First-principles data

CaHfO₃ crystallized in a perovskite lattice, film orientation: (001), biaxial strain: +1%, SG: P21/m, axes: pseudocubic, a ≤ b by PBEsol (remark: not checked against measurements) => unit cell parameter a 4.014 angstrom, b lattice parameter 4.014 angstrom, c 3.954 angstrom, volume per formula unit 63.68 Å³, average cation–anion–cation bond angle between linked octahedra 146.2 degrees, max. cell-angle deviation from 90° 1.9 degrees
amorphous MoO3 with 4.1 OH per nm² (a model of molybdenum's native oxide), carrying the product of O-H* + MoO2Cl2 → O-MoO2Cl* + HCl, reaction MoO2Cl* + H2 → (MoO2Cl·H2)* (with its H-H bond parted), 1.46 nm² supercell by rev-vdW-DF2//r2SCAN+rVV10 (remark: not checked against measurements; a structure isn't fully relaxed; one patch of a glass that a learned potential made; the path was followed in a higher electronic state; the precursor's own reaction is doubtful) => Ea from the adsorbed state 1.64 eV, ΔE‡ relative to the separated reactants 1.59 eV
zinc-blende boron monoarsenide, H atom occupying an As lattice site by r2SCAN with HSE06 band edges (remark: a lower state may be missing; such peaks were too low in GaN) => luminescence band maximum for radiative capture of a hole by the defect with charge -1 0.85 eV
SrTiO₃ (perovskite, 4 f.u. cell, 3 Ba in place of Sr), lowest arrangement found, (001) film clamped to the lattice of LaNiO3, space group P4mm, pseudocubic axes a ≤ b, single domain at 0 K and fixed strain by r2SCAN+rVV10 with PBEsol's Born charges and ε∞ (remark: this method missed its lab check; for one orientation of the dopants; the cell is polar, so this may be a frozen ferroelectric's response; omits the quantum motion that keeps real SrTiO3 non-polar) => average static dielectric constant 36.0, static εr perpendicular to the film surface 17.7, static dielectric tensor component εaa 45.2, b-axis static k value 45.2, static permittivity εc 17.7